PET-OMAD-S (machine-learned potential) gives Ca2PdCuP2 (P-6m2) a volume of 18.7 Å^3/atom.